Calculated properties

Q: What does PBEsol give for CaWO4 in I41/a?
A: The calculated largest gap near EF is 3.995 eV and the calculated HOMO-LUMO energy gap ΔEHL is 3.995 eV.

Q: What does r²SCAN give for In4HgTe3 in P2/c, monoclinic?
A: The atomic volume is 30 Å³ per atom.

Task: estimate the r²SCAN+rVV10 result for the ScRh2Si2(100) surface in I4/mmm, tetragonal (3.9 Å thin film) (remark: doubtful: it includes the strain energy of another functional's geometry).
Answer: surface energy per unit area 2.2 J m⁻²

Task: estimate the rMS-RPBEl result for the neutral point defect V_{Pd} in PdBiS in P2_13, cubic (24-atom supercell, elemental reference states) (remark: doubtful: it includes the strain energy of another functional's geometry).
Answer: E_form 1.0 eV

Task: estimate the PET-OMat-S (machine-learned potential) result for TiRh2Au6 in Immm, orthorhombic.
Answer: ΘD (elastic) 209.8 K

Task: estimate the PBEsol result for Ni2Cu7 in P-31m, trigonal.
Answer: DOS within ~0.2 eV of EF 0.530 states/eV per atom, modulus of rigidity (Hill average) 68.78 GPa, E_Hill 183.4 GPa, C11 304.2 GPa, C12 137.2 GPa and C13 111.0 GPa

Q: What does PET-MAD-S 1.6 (machine-learned potential) give for InAu3Sb in Pmmn, orthorhombic?
A: The ΘD (elastic) is 144.9 K.

Q: What does PBEsol give for the (010) surface of BaCu2Te2 in Pnma (8.8 Å film)?
A: The E_vac − E_CBM is 2.8 eV.